First-principles data

Task: estimate the HSE06-D3(BJ) on r2SCAN+rVV10 geometries result for one Br atom on free-standing graphene with a four-atom hole (one C and its three neighbours) whose 6 rim atoms each carry one H (remark: barely checked against measurements).
Answer: binding energy at the most stable site (relative to the free atom, positive if bound) 1.18 eV, deepest-site energy referenced to half the gas-phase Br2 energy, negative if favorable -0.03 eV and energy relative to an adatom on the pristine sheet, at its deepest site -0.60 eV

Q: What does HSE06 ΔSCF on r2SCAN+rVV10 geometries give for a surface Hf atom (bonded to 3 O and 4 F, and to F of the adsorbate; 2.1 Å below the adsorbate-free surface's top heavy atom) beside intact adsorbed XeF2 on surface-fluorinated (-111)-oriented monoclinic HfO2 (fluorine areal density 18.3 nm⁻²) (θ = 0.76 nm⁻²) (remark: its lab check passed, but had no case like this; the surface is metastable, as it has a lower form; its calibration, in a metal, may not carry over; a bond of the surface opens; less sure for a transition metal in a compound)?
A: The Hf 4f7/2 core-level binding energy (CLBE, from the surface's pre-adsorption vacuum level, aligned to one measured peak) is 24.96 eV.

Task: estimate the DFT (PBEsol) result for the band of the O-H stretch of OH bonded to Si (the lower in wavenumber of 2 such; one mode per cell) at the reacting site after the step O-SiMe3* + Al2Me6 → O-Al2Me5* + SiMe4 (earlier: SiMe3(NMe2) binds at O-H and loses NMe2 as HNMe2) on α-cristobalite SiO2(101) with 4.9 single silanols per nm² (1.6 nm² cell) (remark: the product may have lower forms).
Answer: ⟨d⟩ of the stretching bonds 0.974 Å

Task: estimate the rev-vdW-DF2 result for IrH(CO)4* → Ir(CO)4* + H* on Ir(111) precovered with 5.8 NH/nm² (1.03 nm² of surface per periodic cell) (remark: this method missed its lab check on clean surfaces' barriers; the layer rearranges into a higher form than its reference, and a lower one may exist; an adsorbed state may be short-lived).
Answer: E_a from the adsorbed reactant 0.11 eV

Q: What does rev-vdW-DF2//r2SCAN+rVV10 give for the etch step (*Si)2SiI2 → the surface without it + SiI2(g) (SiI2 leaving; once the site has reacted with 1 HI) on H-Si(111) surface with each top Si atom singly terminated (computational cell spanning 1.15 nm² in the surface plane) (remark: r2SCAN+rVV10 missed its lab check on desorption)?
A: The reaction energy to separated products is 2.61 eV.

Q: What does DD-PBE0 + transition-state theory with r2SCAN prefactors give for O-site vacancy in amorphous quaternary In–W–Zn–O, In:W:Zn = 3:1:2 (averaged over sites) (remark: a learned potential made the glass; not checked against measurements; in r2SCAN it would probably ionise first at some sites; a larger cell would probably lower r2SCAN's barrier at some sites)?
A: The log10 vacancy hopping rate [s⁻¹], lowest-E_a jump, charge 0, 100 °C is -3.8, the log10 vacancy hopping rate [s⁻¹], lowest-E_a jump, charge 0, 250 °C is 1.2 and the log10 vacancy hopping rate [s⁻¹], lowest-E_a jump, charge 0, 400 °C is 3.9.

Task: estimate the DFT (PBEsol) result for an individual silver atom adsorbed on the (110) surface of tantalum under an equibiaxial compressive strain of 1.5% (remark: not checked against measurements).
Answer: hopping diffusion barrier E_hop along the lowest-barrier direction 0.284 eV

Task: estimate the LAK on r2SCAN geometries result for a Zn atom (bonded to 4 O; 3.22 Å from the defect) at an O vacancy holding one H (charge +1; as H on metal; the missing O was bonded to 1 In and 3 Zn; nearest metals Zn at 2.0 Å, Zn at 2.2 Å, In at 2.6 Å, Zn at 2.7 Å and Zn at 3.2 Å) in non-crystalline In-Zn oxide of metal composition In:Zn = 1:5 (remark: such values missed their lab check; a learned potential made the glass).
Answer: ⁶⁷Zn NQCC (C_Q) 17.0 MHz

Q: What does ωB97M-V/SMD//B3LYP-D4 give for the aqueous cleavage of the Si-C bond of Si(OH)3-C6H5 (a cluster model of a low-k film, as made or after a plasma) by HF (3 further explicit waters, etchant at 1 mol/L, direct path with no adduct) (remark: this method missed its lab check)?
A: The ΔG‡(25 °C, largest rise from reactants or any earlier minimum) is 126.1 kJ mol⁻¹, the log10(k_Eyring/s⁻¹) per bond at 25 °C with 1 mol/L etchant is -9.3 and the Eyring log(k_2/M⁻¹ s⁻¹) per bond at 25 °C and infinite dilution is -9.3.

Task: estimate the ωB97M-V/SMD//B3LYP-D4 result for the wet step in which water, helped by H3PO4, hydrolyses the Si-O bond of Si(CH2Cl)(CH3)2-OSiH3 (silylated oxide or low-k film cluster model) in aqueous solution (microsolvated by 3 additional H2O, c(etchant) = 1 mol/L, direct path without an adduct) (remark: this method missed its lab check; the change with temperature is unreliable).
Answer: ΔG‡(80 °C, largest rise from reactants or any earlier minimum) 114.4 kJ mol⁻¹, log10(k_Eyring/s⁻¹) per bond at 80 °C with 1 mol/L etchant -4.1, ΔG‡(160 °C, largest rise from reactants or any earlier minimum) 130.3 kJ mol⁻¹ and log10(k_Eyring/s⁻¹) per bond at 160 °C with 1 mol/L etchant -2.8

Task: estimate the hybrid DFT (HSE06) result for a Pd_W center in 2H-tungsten(IV) sulfide [P63/mmc] (remark: less sure for a partly filled d or f shell; a charge may not be stable).
Answer: (-1/-2) thermodynamic transition level below the conduction band edge 0.18 eV

Task: estimate the RPBE//r2SCAN+rVV10 result for the reaction Pb(CH3)2* → Pb vacancy + Pb(CH3)2(g) at a top Pb atom (originally bonded to 7 F) on β-PbF2(111) surface (simulation cell with a 1.35 nm² cross-section parallel to the surface) (remark: not checked against measurements; may include a rearrangement of the surface; the vacancy's form may be peculiar to r2SCAN+rVV10).
Answer: energy to desorb the etch product 1.41 eV